DFT results

Calculations on the reaction RuO(dmpd)* → Ru(dmpd)* + O* on Ru(0001) (dmpd: 2,4-dimethylpentadienyl) with r²SCAN+rVV10//rev-vdW-DF2 (remark: this method puts whole depositions too far uphill) yield a reaction energy relative to isolated adsorbed species, without coadsorbate interactions of -0.26 eV.

With rev-vdW-DF2 on r²SCAN+rVV10 geometries, we obtain for the reaction Si-C + H2 → Si-H + H-C of one molecule with one Si-C bond in amorphous SiOC (9 at.% C, no H, modeled as Si₄₂C₁₀O₆₄) (min. found across such bonds) (remark: the same calculation in r2SCAN+rVV10 missed its lab check on reaction energies; the glass is a bond-switching model) a product-state energy with the free molecule plus empty glass as the zero of energy (negative = more stable) of -1.04 eV.

With r²SCAN+rVV10, we obtain for the reaction O-H* + MoCp2H2 → O-MoH2(C5H5)* + CpH (MoCp2H2 = bis(cyclopentadienyl)dihydridomolybdenum) on amorphous SiO₂ with 4.1 OH per 100 Å² of surface (slab cell with a surface area of 1.45 nm²) (remark: not checked against measurements; one patch of a glass that a learned potential made; the reference surface relaxed to a lower form; the slab has a lower form) a reaction energy from the separated reactants to the adsorbed products of -0.47 eV, a reaction energy from the separated reactants to the separated products of 1.22 eV and a desorption energy of the gaseous by-product of 1.69 eV.

With rev-vdW-DF2, we obtain for HCl* → Cl* + H* on Al-terminated γ-TiAl(110) (remark: not checked against measurements) a reaction energy relative to isolated adsorbed species, without coadsorbate interactions of -1.65 eV.

Calculations on the reaction [C4H7O]* + Mo(PhEt)2 → [C4H7O]Mo(PhEt)* + PhEt (Mo(PhEt)2 = bis(ethylbenzene)molybdenum) at a full inhibitor layer of butanal (bound by butanal → C4H7O* + ½ H2; 5.6 per nm²) on bare (100) face of TiN (slab cell with a surface area of 1.78 nm²) with rev-vdW-DF2//r²SCAN+rVV10 (remark: not checked against measurements; the separated products may be too high) yield a reaction energy from the separated reactants to the separated products of 1.90 eV.

With rev-vdW-DF2, we obtain for Al(CH₃)₂Cl* dissociation to Al(CH₃)₂* + Cl* at the (111) surface of nickel (remark: this method puts whole depositions too far uphill; a bond is so stretched that an adsorbate may be little more than its pieces; a pose with a barely broken bond is lower) a reaction energy relative to isolated adsorbed species, without coadsorbate interactions of -0.20 eV.

Calculations on the reaction SiHCl(g) → SiHCl* (addition to dangling bonds; the Si atom bridges the two sites) at the two atoms of one dimer (bare Si and bare Si) on otherwise H-passivated Si(001)-2×1 surface (lateral cell area of 2.36 nm²) with HSE06-D3(BJ)//r²SCAN+rVV10 with a ωB97M-V cluster correction (remark: not checked against measurements) yield an E(product) − E(separated reactants) of -3.02 eV.

Calculations on the reaction Cl* + H* → HCl(g) (recombinative desorption) at neighbouring atoms of two dimers in one row (Si-Cl and Si-H) on otherwise hydrogen-covered Si₀.₇₅Ge₀.₂₅(001)-(2×1) surface, epitaxially strained to the Si lattice parameter (−1.0%) (lateral cell area of 2.36 nm²) with ωB97M-V//r²SCAN+rVV10 (remark: not checked against measurements; one random arrangement of the alloy) yield a ΔE_rxn (separated products) of 3.56 eV.

Calculations on the reaction Me-amd* → CH3NC(CH3)NCH2* + H* on Al/Ir-terminated IrAl(110) (Me-amd: N,N'-dimethylacetamidinate) with RPBE//rev-vdW-DF2 (remark: not checked against measurements) yield a reaction energy relative to isolated adsorbed species, without coadsorbate interactions of -0.24 eV.

With r²SCAN+rVV10//rev-vdW-DF2, we obtain for the reaction Mo((CH3)3CNH2)((CH3)3CN)N* → Mo((CH3)3CN)N* + (CH3)3CNH2* on Mo/N-terminated β-Mo2N(001) (remark: this method puts whole depositions too far uphill; the program warned about an electronic state) a reaction energy relative to isolated adsorbed species, without coadsorbate interactions of -0.08 eV.

With RPBE//r²SCAN+rVV10, we obtain for the reaction O-Sn(NMe2)3* → O-SnH(NMe2)2* + MeN=CH2 (β-hydride elimination; following O-H* + Sn(NMe2)4 → O-Sn(NMe2)3* + HNMe2; the grafted Sn is bonded to one O and one OH of the surface) on hydroxylated rutile SnO₂ (110) surface with terminal and bridging OH densities of 4.7 and 4.7 nm⁻² respectively (lateral cell area of 1.29 nm²) (remark: not checked against measurements; other bonds change too; sensitive to the slab's thickness) a ΔE_rxn (separated products) of 0.30 eV, a surface reaction energy excluding product desorption of 0.46 eV and a desorption energy of the gaseous product of -0.16 eV.

Calculations on the reaction HfCl4 → HfCl3* + Cl* at a full inhibitor layer of butylphosphonic acid (bound by BuPO3H2 → PC4H10O3* + ½ H2; 5.9 per nm²), less one molecule per cell, on clean (110) surface of molybdenum (slab cell with a surface area of 1.54 nm²) with rev-vdW-DF2//r²SCAN+rVV10 (remark: not checked against measurements; the reference layer relaxed to a lower form) yield a reaction energy from the separated reactants to the adsorbed products of 1.46 eV.

With r²SCAN+rVV10//rev-vdW-DF2, we obtain for the surface reaction CH₃NCH_ads → CH₃N_ads + CH_ads on Al₃Ti(110), Al termination (remark: not checked against measurements) a reaction energy relative to isolated adsorbed species, without coadsorbate interactions of -1.11 eV.

Calculations on the surface dissociation step CH₃O* + * → CH₃* + O* on Al/Ni-terminated NiAl(110) with rev-vdW-DF2 (remark: not checked against measurements) yield a reaction energy relative to isolated adsorbed species, without coadsorbate interactions of -0.23 eV.

With rev-vdW-DF2, we obtain for Ti(CH₃)* → Ti(CH₂)* + H* on C49 TiSi₂(021) (Si-terminated, a < c < b setting) (remark: this method puts whole depositions too far uphill) a reaction energy relative to isolated adsorbed species, without coadsorbate interactions of 0.10 eV.

Calculations on the reaction SiH2(g) + H* → SiH3* (insertion in a surface bond) at a surface Ge atom on hydrogen-passivated germanium (001) surface with 2×1 periodicity (lateral cell area of 2.56 nm²) with r²SCAN+rVV10 (remark: not checked against measurements; a structure isn't fully relaxed) yield an E(product) − E(separated reactants) of -3.11 eV.

With optB88-vdW//r²SCAN+rVV10, we obtain for the reaction O-H* + HfCp(NMe2)3 → O-Hf(C5H5)(NMe2)2* + HNMe2 (HfCp(NMe2)3 = (cyclopentadienyl)tris(dimethylamido)hafnium) at a full inhibitor layer of methanethiol (bound by MeSH + OH* → CH3S* + H2O; 3.3 per nm²), less one molecule per cell, on amorphous HfO₂ with 6.7 OH per 100 Å² of surface (slab cell with a surface area of 1.19 nm²) (remark: not checked against measurements; a spectator ligand has slipped on or left its metal; one patch of a glass that a learned potential made) a reaction energy from the separated reactants to the adsorbed products of -1.63 eV.

Calculations on the reaction AlH2(Cp)* → AlH2* + (Cp)* on Al-terminated θ-CuAl2(001) with r²SCAN+rVV10//rev-vdW-DF2 (remark: this method puts whole depositions too far uphill) yield a reaction energy relative to isolated adsorbed species, without coadsorbate interactions of 0.00 eV.

Calculations on the surface reaction CH₂C(C)C(CH₂)CH₂_ads → CH₂CCH₂_ads + CH₂CC_ads on RuAl(100), Al termination with RPBE//rev-vdW-DF2 (remark: not checked against measurements) yield a reaction energy relative to isolated adsorbed species, without coadsorbate interactions of 0.12 eV.

With r²SCAN+rVV10, we obtain for the etch step SF4(g) → F (on 1 Al) + SF3 (near the surface, with no covalent bond to it), where the SF3 is held as a cation (SF4 breaking its S-F bond) on bare (0001) surface of α-Al₂O₃ (1.37 nm² slab model) (remark: not checked against measurements) an energy change on forming the product from the separated reactants of -1.99 eV.

Calculations on the reaction Al-O + HF → Al-F + H-O of one molecule with one Al-O bond in Al₂SiO₅ in non-crystalline form (single representative site, r(Al–O) = 1.8 Å, 4 O on the attacked Al, 1 Si + 2 Al on the leaving O, angles to the bond 92°/138°) with rev-vdW-DF2 on r²SCAN+rVV10 geometries (remark: the same calculation in r2SCAN+rVV10 missed its lab check on reaction energies; a learned potential made the glass; the search is unsure in glasses with a metal) yield a product-state energy with the free molecule plus empty glass as the zero of energy (negative = more stable) of 0.16 eV.

With rev-vdW-DF2, we obtain for H transfer from adsorbed SiHOC(CH₃)(CHC(CH₃)(O)) to the Si-terminated IrSi(011) surface (lattice constants b < a < c) to give SiOC(CH₃)(CHC(CH₃)(O))* and H* (remark: not checked against measurements) a reaction energy relative to isolated adsorbed species, without coadsorbate interactions of 0.48 eV.

With HSE06-D3(BJ)//r²SCAN+rVV10, we obtain for the reaction N-MoCl4* + NH3 → N-MoCl3(NH2)* + HCl (co-reactant's ligand exchange; following N-H* + MoCl5 → N-MoCl4* + HCl; the grafted Mo is bonded to one N of the surface; one surface proton has also moved) on β-Si₃N₄(0001) surface with 6.0 NH₂/nm² and 6.0 NH/nm² (lateral cell area of 1.50 nm²) (remark: not checked against measurements; other bonds change too) a reaction energy from separated reactants to separated products of 0.71 eV, an energy of the adsorbed products relative to the separated reactants, before desorption of -0.03 eV and a desorption energy of the gaseous product of 0.75 eV.

With ωB97M-V//r²SCAN+rVV10, we obtain for the reaction MoF5* + H2 → MoHF4* + HF on a-Ta₂O₅ (4.7 OH/nm²) bearing O-MoF₅* from O-H* + MoF₆ → O-MoF₅* + HF (slab cell with a surface area of 1.27 nm²) (remark: not checked against measurements; one patch of a glass that a learned potential made; the precursor's own reaction is doubtful; the slab has a lower form) a reaction energy from the separated reactants to the separated products of 0.72 eV.

Calculations on loss of one I from SiI₂OC(CH₃)(CHC(CH₃)(O))* to form SiIOC(CH₃)(CHC(CH₃)(O))* and I* on mixed Co/Si-terminated CoSi(100) with optB88-vdW//rev-vdW-DF2 (remark: not checked against measurements; an adsorbate has partly split; close to its periodic image, so may depend on the cell's size) yield a reaction energy relative to isolated adsorbed species, without coadsorbate interactions of -0.26 eV.

With optB88-vdW//rev-vdW-DF2, we obtain for IrCl₂* dissociation to IrCl* + Cl* at the (111) surface of iridium (remark: this method puts whole depositions too far uphill; a bond is so stretched that an adsorbate may be little more than its pieces) a reaction energy relative to isolated adsorbed species, without coadsorbate interactions of -0.16 eV.

With r²SCAN+rVV10//rev-vdW-DF2, we obtain for SiN_ads → N_ads + Si_ads on the (211) surface of rhodium (remark: not checked against measurements; the slab's lower magnetic state isn't used) a reaction energy relative to isolated adsorbed species, without coadsorbate interactions of -0.66 eV.

Calculations on the reaction Ta((CH3)3CN)(N(CH3)2)3* → Ta((CH3)3CN)(N(CH3)2)2* + N(CH3)2* on Al-terminated Al3Ta(110) with rev-vdW-DF2 (remark: this method puts whole depositions too far uphill) yield a reaction energy relative to isolated adsorbed species, without coadsorbate interactions of -0.67 eV.

With optB88-vdW//rev-vdW-DF2, we obtain for SiI₃N(CH₃)₂(ads) → SiI₂N(CH₃)₂(ads) + I(ads) on Si-terminated tetragonal MoSi₂(112) (remark: not checked against measurements) a reaction energy relative to isolated adsorbed species, without coadsorbate interactions of -1.59 eV.

With rev-vdW-DF2, we obtain for cyclo[CH(SiI)CHCHCHCH](ads) → cyclo[CH(Si)CHCHCHCH](ads) + I(ads) over Si-terminated TaSi₂ (101̄2) (remark: not checked against measurements; the surface itself rearranges) a reaction energy relative to isolated adsorbed species, without coadsorbate interactions of -0.70 eV.

Calculations on the etch step F2(g) → F (on a further Ge) + F (on the site's own Ge), with none of the surface's bonds parted (the first reaction of F2 near the Ge-Si dimer bond of (*Ge)2(*SiF)GeF) on Si₀.₅Ge₀.₅(100)-(2×1) with one F per dimer atom (A = 1.22 nm² per surface cell) with r²SCAN+rVV10 (remark: not checked against measurements; a structure isn't fully relaxed; its electronic state is in doubt; one random arrangement of the alloy) yield an energy of the product relative to the separated reactants of -4.27 eV.

Calculations on the reaction OH* + Hacac → acac* + H2O (Hacac = acetylacetone (enol)) on native oxide of Co metal (wurtzite CoO(0001) model, 5.7 bridging OH groups per nm²) (slab cell with a surface area of 1.40 nm²) with rev-vdW-DF2//r²SCAN+rVV10 (remark: not checked against measurements; this method nearly closes the oxide's gap) yield a reaction energy from the separated reactants to the adsorbed products of -1.19 eV, a reaction energy from the separated reactants to the separated products of -0.62 eV and a desorption energy of the gaseous by-product of 0.57 eV.